With r²SCAN, we obtain for a (103) slab of tetragonal Fe₂B in I4/mcm, #140 a surface energy γ of 2.86 J/m^2. Calculations on Nb3SbTe3 in P21/m with r2SCAN+rVV10 yield a volumetric mass density of 7.20 g cm⁻³, a signed distance to the hull of all other phases (positive above) of 78 meV per atom, a cohesive energy E_c of 4.81 eV per atom and a N(E_F) of 0.39 per eV per atom. Calculations on Ca₃Zn₂Ge₃ in Cmcm, #63 with r²SCAN yield an atomic volume of 21.5 Å^3/atom. Calculations on a (021) slab of HfTi₂O in Cmmm, #65 with r²SCAN yield a surface energy γ of 2.12 J/m^2. Calculations on Li₄CaMg₈ in I4/mmm, #139 with r2SCAN+rVV10 yield a Wulff shape elongation of 1, a flatness of the equilibrium crystal habit of 1.05, a relative area of the most exposed facet family in the Wulff construction of 27 %, a weighted surface energy γ̄ (Wulff shape) of 0.762 J/m^2, a formation energy E_f of 5 nm NPs of 0.091 eV per atom and a Wulff shape sphericity Ψ of 0.98. Calculations on Hf₄Zr₃B₂N₆ in C2/m, #12 (no spin) with r²SCAN yield an E_form of -1.55 eV per atom. With r2SCANh, we obtain for Sr₁₅CaGe₁₆O₄₈ in Fm3̄m, #225 an atomic volume of 10.8 Å^3/atom. With r²SCAN, we obtain for a (130) slab of Ba₈In₈O₁₉ in Cm, #8 (remark: may be polar) a surface energy γ of 1.02 J/m^2. Calculations on Y₃₆WMo₅O₇₂ in P1̄, #2 with HSE06 yield a calculated band gap with SOC of 3.64 eV. Calculations on Li₂Mg₃Si₂ in P2/m, #10 (elements: metals) with r²SCAN yield a ΔE for the lowest-energy site swap of two unlike atoms of -0.07 eV. With r2SCAN+rVV10, we obtain for Sc2AsS in R-3m a magnetic moment of 0.00 μB per atom. Calculations on a neutral S vacancy (V_S) in SbPS₄ in P1̄, #2 (S-rich) with r2SCAN+rVV10 yield an energy of formation of 1.14 eV. Calculations on CoGaAl in Pnma, #62 with r2SCAN, from the Fermi surface yield a direction-averaged plasma frequency of 3.63 eV. With HSE06, we obtain for Na₂Sn₂Se₃ in I2₁3, #199 a calculated band gap of 1.40 eV. Calculations on TaNb2W2 in Cmcm with r2SCAN+rVV10 yield an atomic volume of 16.9 Å^3/atom. Calculations on NiRh2InB in P4/mmm with r²SCAN yield a magnetic moment of 0.00 μB per atom. Calculations on Zn₂SiTe₄ in I4̄, #82 with r2SCAN+rVV10 yield a hydrogenic donor binding energy of 51.3 meV, an effective Bohr radius of a hydrogenic donor of 12.5 Å and an ε_static (point-charge screening) of 11.2. Calculations on ordered AuTe₀.₅S₀.₅ in Cm, #8 with r2SCAN+rVV10 yield a ΔE for the lowest-energy site swap of two unlike atoms of 1.35 eV. With r2SCAN+rVV10, without spin-orbit coupling, over all directions, we obtain for CdBeSe₂ in P4̄m2, #115 a m_e* of 0.18 mₑ. With r²SCAN, we obtain for a (011̄2) slab of MnFe₃Si₄ in R3, #146 a surface energy γ of 1.91 J/m^2. With r²SCAN, we obtain for TiTa₂Mo in F4̄3m, #216 a volumetric mass density of 12.39 g cm⁻³, a signed distance to the hull of all other phases (positive above) of 127 meV per atom, a cohesive energy E_c of 6.51 eV per atom and a N(E_F) of 1.48 per eV per atom. With a search for surface states (r2SCAN+rVV10), we obtain for Ag₂GeTe₂Se in Cmc2₁, #36 a calculated in-gap extent of unoccupied surface states below the bulk CBM of 0.00 eV, a calculated in-gap extent of occupied surface states above the bulk VBM of 0.00 eV and a calculated energy range of the band gap covered by surface states of 0.00 eV. With revTPSS, we obtain for Hf₃Zn₃N in Fd3̄m, #227 a calculated band gap of 0.00 eV. With r2SCAN+rVV10, we obtain for Ba₈Pt₅ in Amm2, #38 a volumetric mass density of 7.78 g cm⁻³, a signed distance to the hull of all other phases (positive above) of 29 meV per atom, a cohesive energy E_c of 4.42 eV per atom and a N(E_F) of 0.43 per eV per atom. With RPBE, we obtain for a (101̄) slab of Nd₆RhTe₅ in C2/m, #12 a RPBE adsorption energy of H of -0.72 eV, a RPBE adsorption energy of OH of -1.22 eV and a RPBE-calculated ΔE_ads(H) − ΔE_ads(OH) of 0.50 eV. With r²SCAN, we obtain for a (010) slab of CsGaTe₂ in C2/c, #15 (remark: on (010), C next to Ga, H to Te) an energy barrier for CH₄ dissociation from the molecularly adsorbed state (r²SCAN) of 3.06 eV, an activation barrier E_a for dissociative adsorption of CH₄(g) calculated with the r2SCAN functional of 2.981 eV and a transition-state (TS) energy for CH₄ splitting at the r2SCAN level of 2.98 eV. With r²SCAN, we obtain for PbNb₂O₆ in C2/c, #15 a magnetic moment of 0.00 μB per atom. With r²SCAN, we obtain for Mo4N3 in Imm2 a shear modulus μ of 186 GPa and a Young's modulus of elasticity of 474 GPa. Calculations on Sc₂CoAgSn₂ in Pmc2₁, #26 with r2SCAN+rVV10 yield an atomic volume of 19.8 Å^3/atom. With r2SCAN+rVV10, we obtain for zinc-blende BeSe in F-43m an atomic volume of 17.2 Å^3/atom. Calculations on the (110) surface of Fe2CrAl in Fm-3m with r²SCAN yield a work function Φ of 4.69 eV. With r2SCAN+rVV10, we obtain for SrGa₂ in P6/mmm, #191 an atomic volume of 25.3 Å^3/atom.